crystal  system  theory  remark  hafnium-177 hyperfine interaction tensor eigenvalue closest to zero [MHz]  principal component of A(¹⁷⁷Hf) with the second-largest magnitude [MHz]  ¹⁷⁷Hf A-tensor eigenvalue of largest magnitude [MHz]
baddeleyite-type hafnium dioxide  Y incorporated on the Hf sublattice neighboring C incorporated on the O sublattice, charge 0, spin 1/2, on the O site with 3 Hf at a mean 2.08 Å, about C1 symmetry, nucleus: Hf with 6 O at 2.07 to 2.27 Å and 1 C at 2.23 Å, 2.23 Å from the atom with the most spin  DFT-HSE06  the isotropic part lacks core polarization  -18.6  -21.4  -22.6